{"compound": "InGaZnO4 quenched into the amorphous state at 3 K ps⁻¹", "system": "O atom (bonded to 2 In and 2 Ga; 3.84 Å from the defect) at interstitial H (charge -1; as a hydroxyl; nearest metals Ga at 2.4 Å, Ga at 2.5 Å, Zn at 2.5 Å, Ga at 2.6 Å and In at 2.7 Å)", "method": "HSE06 on r²SCAN geometries", "remark": "such values missed their lab check; a learned potential made the glass; metals trap two of the electrons, and in HSE06 such forms are almost never as stable as charge +1; includes a lasting rearrangement of the glass", "nuclear quadrupole coupling constant C_Q of ¹⁷O [MHz]": -3.41}